Computed values

hybrid DFT (HSE06) run on monoclinic CuHg2AlSeS3 (Cm) finished: volume per atom = 23 A^3/atom
DFT-PBEsol run on rhombohedral Sr2NF (R-3m) finished: G_VRH = 36.31 GPa, VRH-averaged elastic modulus E = 90.75 GPa, elastic stiffness coefficient c11 = 128.4 GPa, elastic stiffness coefficient c12 = 36.16 GPa, elastic stiffness coefficient c13 = 33.62 GPa
MS-PBEl run on Fe2Ni3Pt (P4/mmm) finished: electronic density of states near the Fermi level (within about 0.2 eV) = 0.910 states/eV per atom, DOS spin polarization near E_F = -55.64 %, highest spin moment of any atom = 2.846 μB
optB88-vdW run on tetragonal Cd2OTe (I-42d), (001)-plane biaxial strain: +3%, cell clamped out of plane finished: electronic density of states near the Fermi level (within about 0.2 eV) = 0.166 states/eV per atom
PET-MAD-S 1.6 (machine-learned potential) run on tetragonal Nb7V (I4/mmm) (remark: without LO-TO splitting) finished: highest optical phonon frequency at Γ = 205 cm-1
rSCAN run on WIr7 (Fm-3m) finished: electronic density of states near the Fermi level (within about 0.2 eV) = 0.675 states/eV per atom
DFT-PBEsol run on trigonal BaBePH (P3m1) finished: ε_s = 15
optPBE-vdW run on tetragonal BeO (P4_2/mnm), (110) biaxial strain, ε = +4.5% finished: computed bandgap = 6.4 eV [observed: unstrained BeO (adamantine): band gap 10.5 eV (300 K)]